| Compound | Symmetry | Case | Functional | Remark | Result |
|---|---|---|---|---|---|
| Na3Ba2SrP3 | Amm2 | - | PBE+D3 | doubtful: the cell isn't fully relaxed | calculated energy band gap 1.11 eV |
| Al₂NiRu | P4/mmm | - | PBEsol | - | density of states N(E) averaged over approximately E_F ± 0.4 eV 0.371 states/eV per atom; G_H 108.7 GPa; Young's modulus (Voigt–Reuss–Hill average) 274.4 GPa; c11 303.5 GPa; c12 140.5 GPa; c13 126.4 GPa |
| CuSrBaO₃ | Imm2 | - | SevenNet-0 (machine-learned potential) | - | G_H 42.65 GPa; Young's modulus (Voigt–Reuss–Hill average) 110.0 GPa |
| HfTiO4 | Pmn21 | (100) surface, 5.8 Å film | PBEsol+U | - | electron affinity χ 3.10 eV |
| zinc-blende aluminum phosphide(110) surface | F4̄3m | 5.8 Å film | SCAN | - | electron affinity χ 5.23 eV |
| Zr₂CuSb₃ | P4̄m2 | neutral V_Sb (5-fold site), 24-atom cell | r2SCAN | - | density of states N(E) averaged over approximately E_F ± 0.4 eV 0.594 states/eV per atom |
| tin diselenide | Fd3̄m | - | PBE | - | G_H 19.00 GPa; Young's modulus (Voigt–Reuss–Hill average) 47.19 GPa; c11 48.08 GPa; c12 21.70 GPa; c44 24.26 GPa; ν_H 0.242 |
| Rh₅Ru(100) surface | C2/m | 11.3 Å film | PET-OMat-S (machine-learned potential) | - | surface energy 2.40 J m-2 |